Ni(tmeda)Cl2 adsorbed on Al/Ni-terminated NiAl(110) precovered with 6.1 Cl per nm², 1.64 nm² cell, tmeda: tetramethylethylenediamine
functional: rev-vdW-DF2
remark: the search may have missed a lower arrangement of the layer
net atoms-in-molecules (AIM) charge of the adsorbate: -0.40 e
change in surface work function after adsorption: -1.64 eV
top harmonic vibrational frequency of the adsorbed species: 3075 1/cm

C2H4 on clean anatase TiO2(101), adsorbed as the whole molecule, 0.86 per square nanometre
functional: r2SCAN+rVV10
net QTAIM charge of the adsorbate: 0.05 e
shift in the local vacuum level above the surface upon adsorption: -0.30 eV

Co(acac)2 adsorbed on Si-terminated CoSi2(111) precovered with 16.1 Si per nm², 1.49 nm² cell, acac: acetylacetonate
functional: rev-vdW-DF2
net atoms-in-molecules (AIM) charge of the adsorbate: -1.48 e
change in surface work function after adsorption: -1.16 eV
top harmonic vibrational frequency of the adsorbed species: 3110 1/cm

XeF2 on 4H-polytype SiC(0001) whose top Si atoms each carry one H, adsorbed as the whole molecule, 1.02 per square nanometre
functional: r2SCAN+rVV10
remark: at best metastable, as a reacted form is lower in r2SCAN+rVV10
net QTAIM charge of the adsorbate: -0.02 e
shift in the local vacuum level above the surface upon adsorption: 0.00 eV

Ga(NMe2)3 adsorbed on bare Cu(111), adsorbed as the whole molecule, 0.67 per square nanometre
functional: r2SCAN+rVV10
net QTAIM charge of the adsorbate: -0.13 e
Φ(with adsorbate) − Φ(without adsorbate): -0.87 eV

acetone adsorbed on Mo(110), with half a layer of O in threefold hollows (2×1), coverage 0.89 per nm², intact
functional: r2SCAN+rVV10
net QTAIM charge of the adsorbate: 0.00 e
Φ(with adsorbate) − Φ(without adsorbate): -1.44 eV

IF5 adsorbed on hydroxylated α-Al2O3(0001), with 15.3 bridging OH per nm², coverage 0.73 per nm², intact
functional: r2SCAN+rVV10
net QTAIM charge of the adsorbate: -0.16 e
shift in the local vacuum level above the surface upon adsorption: 1.50 eV

H2 adsorbed on Ru(0001) precovered with 1.3 cymene per nm², 1.59 nm² cell, cymene: p-cymene
functional: rev-vdW-DF2
remark: an adsorbed state may be short-lived
net atoms-in-molecules (AIM) charge of the adsorbate: -0.11 e
change in surface work function after adsorption: -0.06 eV
top harmonic vibrational frequency of the adsorbed species: 1961 1/cm

CH3C(CH)CH3 on Rh(111)
functional: rev-vdW-DF2
net atoms-in-molecules (AIM) charge of the adsorbate: -0.19 e
ΔΦ upon adsorption (1 adsorbate per 1.01 nm²): -0.76 eV
top harmonic vibrational frequency of the adsorbed species: 2996 1/cm

SiH3SiH2SiH2 adsorbed on Si-terminated tetragonal MoSi2(112) precovered with 16.9 Si per nm², 1.24 nm² cell
functional: rev-vdW-DF2
remark: the surface itself rearranges; the layer rearranges into a lower form than its reference; the layer has a lower arrangement that the search missed
net atoms-in-molecules (AIM) charge of the adsorbate: 0.01 e
change in surface work function after adsorption: -0.20 eV
top harmonic vibrational frequency of the adsorbed species: 2157 1/cm

Ir(MeCp)(cod) adsorbed on Ir(211) precovered with 7.7 O per nm², 1.82 nm² cell, cod: 1,5-cyclooctadiene
functional: rev-vdW-DF2
remark: an adsorbed state may be short-lived
net atoms-in-molecules (AIM) charge of the adsorbate: 0.73 e
change in surface work function after adsorption: -1.78 eV
top harmonic vibrational frequency of the adsorbed species: 3135 1/cm

NH3 adsorbate on the (110) face of fluorinated rutile GeO2, 5.6 terminal F/nm² and 5.6 bridging F/nm², adsorbed as the whole molecule, 0.93 per square nanometre
functional: r2SCAN+rVV10
net QTAIM charge of the adsorbate: 0.08 e
shift in the local vacuum level above the surface upon adsorption: -0.62 eV